Compound; Method; Remark; Defect segregation energy with respect to bulk TiN (negative = bound) [eV]
diffusion of the N vacancy along the Σ5 (310)[001] symmetric tilt grain boundary in rock-salt TiN; RPBE; not checked against measurements; -0.30